Calculated properties

We ran r2SCAN+rVV10 on rearranged OH-terminated amorphous InGaZnO$_4$ after adsorption of 1.7 HF/nm² (surface area of 1.16 nm² per cell) (remark: a rebuilt layer, which a real surface needn't reach; one patch of a glass that a learned potential made) and found that its average Bader charge, before surface modification, on surface Ga atoms that receive 1 added F is 1.91 e, its final-state mean Bader charge of surface gallium bonded to 1 added F is 2.02 e, its mean interatomic distance, prior to modification, along the Ga–O back bonds that stay intact, for surface Ga binding 1 added F is 1.858 angstrom and its average backbond length to O after the modification for surface Ga bound to 1 of the added F (intact backbonds only) is 1.915 angstrom. We ran RPBE on the coincidence interface of Mo(110) with β-Si3N4(0001) (15:2 surface unit cells, twist angle 19.5°, in-plane strain in Si$_3$N$_4$ of 3.6% and 1.5%) (remark: the same calculation in r2SCAN missed its lab check; an idealized interface; the partner is strained, as a thick film wouldn't be; a lower structure may exist) and found that its interfacial work of adhesion is 2.53 J/m2 and its work of separation with each face keeping its interfacial atoms is 2.65 J/m2. We ran transition-state theory on r2SCAN+rVV10 on TiCl4 adsorbed on a full inhibitor layer of bis(dimethylamino)dimethylsilane (bound by SiMe2(NMe2)2 + H* → SiC4H12N* + C2H7N; 2.0 per nm²), less one molecule per cell, on amorphous TiO$_2$ with 4.1 OH/nm² (in-plane cell area 1.46 nm², pressure of the gas 10 Pa) (remark: not checked against measurements; one patch of a glass that a learned potential made; with estimated vibrations) and found that its log10 of the equilibrium fractional coverage of the molecular (non-dissociated) precursor state at 250 °C, ignoring its reactions is -2.8. When a C atom (bonded to 2 H, N and C; C-N 1.45 Å, C-C 1.53 Å) of intact adsorbed Hf(NEtMe)4 on bare Ru(0001) (coverage 0.63 per nm²) is calculated with RPBE ΔSCF on r2SCAN+rVV10 geometries (remark: not checked against measurements; the hole is probably overscreened in this small cell; a charge-transfer final state, so the main line may lie higher), the core-level C 1s binding-energy shift (relative to C bonded to 2 H, N and C in gaseous Hf(NEtMe)4, after adding the adsorbate-free surface's work function) is 0.21 eV. We ran HSE06 on an O vacancy (V$_\text{O}$) in HfZrO$_4$ (Pc) (O site, 2 Hf + 2 Zr neighbours at a mean 2.19 Å, net moment 1 μB at charge -1 and 0 μB at charge -2) (remark: the host also self-traps holes; such values missed their lab check) and found that its free-to-bound emission linewidth at 0 K (hole capture in charge state -2) is 0.47 eV. When a shorted capacitor of polar (Pca21) Hf0.5Zr0.5O2 (111) between Ru(0001) electrodes (6 cation planes thick, ordered alloy, hcp Ru strained to fit the film, abrupt single-domain model, polarization counted from cubic fluorite, with Nb in place of all the outermost cations and 1/2 O added for each outermost cation at its top interface) is calculated with TASK on r2SCAN+rVV10 geometries (remark: not checked against measurements), the Φ$_{Bn}$(P↑) − Φ$_{Bn}$(P↓), averaged over both interfaces is 0.23 eV. We ran B2GP-PLYP-D3(BJ)//ωB97X-D3(BJ) on gaseous Ir(MeCp)(chd) (name: (1,3-cyclohexadiene)(methylcyclopentadienyl)iridium) (remark: not checked against measurements) and found that its vertical IE is 7.20 eV and its adiabatic ionization potential is 6.68 eV. We ran PBEsol on diffusion of the Ti vacancy along the (101) twin boundary in C54 TiSi2 (with a the shortest axis and c the longest) (remark: not checked against measurements) and found that its barrier height for diffusive migration along [010] is 4.42 eV, its barrier height for diffusive migration along [-101] is 3.20 eV, its excess migration barrier over bulk for the easiest direction is -0.64 eV and its migration barrier in the easiest direction minus the bulk's, plus the segregation energy is -1.22 eV. When a full inhibitor layer of tris(dimethylamino)(methyl)silane (bound by SiMe(NMe2)3 + H* → SiC5H15N2* + C2H7N) on amorphous Al$_2$O$_3$ with 7.2 OH/nm² (1.11 nm² surface unit cell, packing density 1.8 molecules/nm²) is calculated with r2SCAN+rVV10 (remark: one patch of a glass that a learned potential made; the full layer is bonded otherwise than a lone molecule; the slab has a lower form), the maximum gap diameter in the layer after loss of its most weakly bound molecule is 6.2 angstrom, the van der Waals footprint of the molecules as a fraction of the surface area is 0.80, the largest opening diameter is 2.5 angstrom and the mean z$_{top}$ of the molecules above the surface is 4.2 angstrom. We ran LDA on a two-dimensional CuInP$_2$S$_6$ monolayer of the CuInP$_2$S$_6$ type (at +2% biaxial strain, in a form with the mobile ion in the middle plane, moved towards the phosphorus, on the polar form's lattice) (remark: not checked against measurements) and found that its relative energy (polar phase taken as zero) is 259.61 meV per 10-atom cell. We ran optB88-vdW//PBE0-D3(BJ) on the gas-phase reaction CH3NHCH2CH2N(CH3)CH3 → CH3N(CH2)CH3 + CH3NHCH2 (remark: not checked against measurements) and found that its heat of reaction, ΔH, at 298 K is 268.9 kJ/mol. We ran HSE06 on wurtzite Al0.67Sc0.33N with Ti on 12.5% of the cation sites and compensating vacancies on 4.17% of the cation sites (stress-free, one quasi-random Al24Sc16Ti6N48 cell) (remark: this method missed its lab check) and found that its computed band gap E$_g$ (counting any defect levels) is 3.3 eV. We ran r2SCAN+rVV10 on HF/Y$_2$O$_3$(111) (bixbyite phase, coverage 0.5 nm⁻², clean starting surface) (surface area of 1.94 nm² per cell) and found that its valence band maximum of the slab's upper half relative to vacuum is -5.66 eV and its lowest unoccupied state in the upper half of the slab, referenced to the vacuum level is -2.03 eV. We ran CCSD(T) with measured sublimation enthalpies and rev-vdW-DF2's formation energy of the solid on the reaction MoO2Br2(g) + 3 SiH3CH3(g) → MoSi2(s) + SiBr2(g) + 2 CO(g) + 15/2 H2(g) + CH3(g) and found that its ΔH(298 K) of reaction is 3.47 eV. When a Ga-for-C substitution (Ga$_\text{C}$) in 4H-SiC (P6$_3$mc) (Wyckoff 2b site, 4-fold coordinated by Si, mean neighbour distance 1.88 Å) is calculated with HSE06 (remark: the host's gap may be too narrow; not checked against measurements), the transition level ε(2+/1+) measured from the VBM is 0.59 eV, the transition level ε(2+/1+) measured down from the CBM is 2.55 eV, the transition level ε(1+/0) measured from the VBM is 1.19 eV, the transition level ε(1+/0) measured down from the CBM is 1.95 eV, the transition level ε(0/1-) measured from the VBM is 1.65 eV and the transition level ε(0/1-) measured down from the CBM is 1.49 eV. Experimentally, SiC (4H, P63mc) has a defect level above the valence band of 290 meV (for Ga, shallow acceptor) and a defect level above the valence band of 0.3 eV (for Ga, acceptor). When a Ga atom (bonded to 5 O; 3.93 Å from the defect) at an O vacancy (charge +2; the missing O was bonded to 3 In and 1 Zn; nearest metals In at 2.2 Å, In at 2.2 Å, In at 2.4 Å, Zn at 2.9 Å and In at 3.6 Å) in amorphous In-Ga-Zn-O (In:Ga:Zn = 2:1:1) is calculated with r²SCAN (remark: not checked against measurements; a learned potential made the glass; includes a lasting rearrangement of the glass; without the cell's charged background, about 0.2 eV higher per unit of positive charge; with the core hole its sign may differ), the Ga 1s XPS binding energy shift (initial-state approximation) referenced to the mean of all Ga sites in the defect-free film is 0.19 eV and the initial-state chemical shift of the Ga 1s XPS binding energy from the same atom's defect-free value is -0.03 eV.